Calculated properties

| Compound | Symmetry | System | Theory | Result |
|---|---|---|---|---|
| aluminium nitride | - | tungsten incorporated on the aluminum sublattice (W_Al), q = +2, S = 1/2, approximate Cs symmetry | PBEsol on HSE06 geometries | integrated spin density summed over all Al sites 0.11 electrons; integrated spin density summed over all N sites 0.25 electrons; integrated spin density summed over all W sites 0.64 electrons |
| α-Al2O3 | R-3c | Hf on Al's site next to Zr on Al's site, charge +1, spin 1/2, about C3 symmetry | DD-PBE0 on HSE06 geometries | integrated spin density summed over all Al sites 0.02 electrons; integrated spin density summed over all Hf sites 0.24 electrons; integrated spin density summed over all O sites 0.29 electrons; integrated spin density summed over all Zr sites 0.45 electrons |